First-principles data

According to DFT (r2SCAN), Ga-doped Σ9 (221)[1-10] symmetric tilt grain boundary of fcc Cu (areal solute density 1/0.77 nm⁻²) (remark: not checked against measurements) has a free-surface segregation energy from a substitutional site in bulk Cu (negative if bound) (solute at its most stable site on either fracture surface) of -0.47 eV.
According to DFT (r2SCAN), an In atom (bonded to 5 O; 3.59 Å from the defect) at interstitial H (charge -1; as a hydroxyl; nearest metals Zn at 2.4 Å, Zn at 2.5 Å, Ga at 2.5 Å, In at 2.8 Å and Ga at 3.0 Å) in amorphous indium gallium zinc oxide with an atomic ratio of In:Ga:Zn = 2:1:3 (remark: such values missed their lab check, which had only other elements; a learned potential made the glass; metals trap two of the electrons, and in HSE06 such forms are almost never as stable as charge +1; includes a lasting rearrangement of the glass) has a quadrupole coupling C_Q of ¹¹⁵In of 256 MHz and a field-gradient asymmetry η of 0.74.
According to LAK on r2SCAN geometries, an O atom (bonded to 3 In and 1 Ga; 3.02 Å from the defect) at an O vacancy holding one H (charge -1; as H on metal; the missing O was bonded to 4 In; nearest metals In at 2.2 Å, In at 2.3 Å, In at 2.5 Å, In at 2.6 Å and Ga at 3.5 Å) in amorphous indium gallium zinc oxide with an atomic ratio of In:Ga:Zn = 3:1:1 (remark: such values missed their lab check; a learned potential made the glass; it may ionize in a larger cell; metals trap two of the electrons, and in HSE06 such forms are almost never as stable as charge +1; the sign means little, as η is near 1) has a quadrupole coupling C_Q of ¹⁷O of 0.81 MHz.
At the RPBE on r2SCAN geometries level, an added Si atom in a-W64B20N16 (initially placed in the largest voids and relaxed, averaged over sites) (remark: the same calculation in r2SCAN missed its lab check; a learned potential made the glass; a lower path may be missing; single hops understate the barrier to diffusion) shows a barrier of the easiest single hop of 1.56 eV and a solution energy at the easiest hop's saddle (against bulk Si) of 1.61 eV.
According to r2SCAN on HSE06 geometries, a pair made of a F substitutional on O and a F substitutional on O in corundum (Al2O3) (charge +1, spin 1/2, about C2 symmetry, nucleus: O with 4 Al at 1.80 to 1.99 Å, 1.8 Å from the atom with the most spin, mean of 2 alike, the higher in isotropic coupling's size of 2 such) (remark: this charge is never the stable one) has a quadrupole coupling eQVzz/h of ¹⁷O of 2.53 MHz and a net spin on the atom (in its Voronoi cell) of 0.005 electrons.
According to PBEsol on HSE06 geometries, a pair made of a Si substitutional on Ge and a Ga substitutional on Ge in argutite (GeO2) (charge +1, spin 1, about Cs symmetry, nucleus: O with 2 Ge at 1.98 to 2.01 Å and 1 Ga at 2.10 Å, with the most spin) (remark: not a gapped ground state in this method) has an isotropic ¹⁷O hyperfine coupling a of -9.16 MHz, an axial ¹⁷O hyperfine coupling b (A∥ = a + 2b) of -33.1 MHz, a quadrupole coupling eQVzz/h of ¹⁷O of -2.28 MHz and a net spin on the atom (in its Voronoi cell) of 0.447 electrons.
At the HSE06 ΔSCF on r2SCAN geometries level, an In atom (with a share of the trapped electrons; neighbours O at 2.14, 2.15, 2.18, 2.24 and 2.39 Å; nearest metal In at 3.11 Å; 1.97 Å from the defect) at an O vacancy with one H 2.8 Å away (charge -1; as H on metal; the missing O was bonded to 4 In; the metals nearest to the vacant site are In at 1.7 Å, In at 2.0 Å, In at 2.2 Å, In at 2.4 Å and Ga at 3.4 Å) in amorphous indium gallium zinc oxide with an atomic ratio of In:Ga:Zn = 3:2:1 (remark: not checked against measurements; a learned potential made the glass; it may ionize in a larger cell; metals trap two of the electrons, and in HSE06 such forms are almost never as stable as charge +1; without the cell's charged background, about 0.2 eV higher per unit of positive charge) shows a core-level In 3d binding-energy shift (relative to its element's mean in the defect-free film) of -0.37 eV.
According to ωB97X-D3(BJ), the product complex of the gas-phase reaction Ru(EtCp)(dmpd) + Si(NH2)4 → Ru(dmpd)(NH2) + Si(NH2)3(cyclo[C(CH2CH3)CHCHCHCH]) (singlet; second reactant: a molecular model of an amino group; surface modeled: silicon nitride; dmpd: 2,4-dimethylpentadienyl) has a Si-C distance (bond that the reaction forms) of 2.04 Å and a Si-C Mayer bond order (bond that the reaction forms) of 0.75.